Within r²SCAN+rVV10, rhombohedral NdAlO3(10-14) grown on rhombohedral LaAlO3(10-14), coincidence cell 2 is found to have an interfacial work of separation of 3.66 J/m2, a minimum interfacial distance of 1.89 Å and a dipole potential step across the interface of 0.116 eV.
Ba(110) on CaF2(111) (fluorite structure) was studied in r²SCAN+rVV10 (remark: this method failed a lab check: a work of adhesion's change between two substrates), where its interfacial work of separation equals 0.300 J/m2, its effective work of adhesion min(W_sep, 2γ_metal) equals 0.301 J/m2 and its Young contact angle θ_Y equals 104 °.
Within r²SCAN+rVV10, hexagonal C(0001) grown on hexagonal ScB2(0001), coincidence cell 4 is found to have an interfacial work of separation of 1.73 J/m2, a minimum interfacial distance of 2.36 Å and a ΔΦ (film relative to the substrate) of 0.0285 eV.
Within r²SCAN+rVV10, Fm-3m Xe(100) on Fm-3m ScN(100) is found to have an interfacial work of separation of 0.202 J/m2, a minimum interfacial distance of 3.43 Å and a dipole potential step across the interface of -0.512 eV.
Within r²SCAN+rVV10, P4/nmm CaHBr(001) on R-3 La4Ti3O12(10-14) is found to have an interfacial work of separation of 0.454 J/m2, a minimum interfacial distance of 2.39 Å and a dipole potential step across the interface of 1.15 eV.
Within r²SCAN+rVV10, α-Ga(001) grown on trigonal SnSe2(0001) (remark: this method failed a lab check: work of separation) is found to have an interfacial work of separation of 0.648 J/m2.
the Ca2N/1L HfSe2 junction was studied in r²SCAN+rVV10, where its W_ad (unrelaxed) equals 1.75 J/m2, its sheet-to-surface distance equals 2.51 Å, its contact work function equals 3.57 eV and its change in E_vac after adding the 2D layer equals 1.12 eV.
Within r²SCAN+rVV10 with HSE06 band edges, the cubic ZnTe(110)/cubic GeTe(110) heterojunction is found to have a valence-band edge of the film above that of the substrate of -0.629 eV and a conduction-band edge of the film above that of the substrate of 1.12 eV.
Within r²SCAN with HSE06 band edges, VN on ZnS(110) (remark: this method failed a lab check: a barrier's change between two contacts on one III–V crystal; this method failed a lab check: a barrier's change between two nitrides or other such compounds on Si or Ge) is found to have an E_c − E_F at the interface of 1.39 eV and an E_F − E_v at the interface of 1.97 eV.
Within r²SCAN+rVV10, cubic SrTiO3(100) grown on cubic GaP(100), coincidence cell 2 is found to have an interfacial work of separation of 1.34 J/m2, a minimum interfacial distance of 1.88 Å and a dipole potential step across the interface of -0.201 eV.
Within r²SCAN+rVV10 with HSE06 band edges, the SnS2/WSi2N4 vdW heterojunction (remark: this method failed a lab check: barrier for holes) is found to have a valence-band edge of the bottom layer above that of the top layer of 1.69 eV.
Within r²SCAN+rVV10, hexagonal ZrB2(11-20) grown on hexagonal GaN(11-20), coincidence cell 3 (remark: this method failed a lab check: work of separation) is found to have an interfacial work of separation of 2.85 J/m2.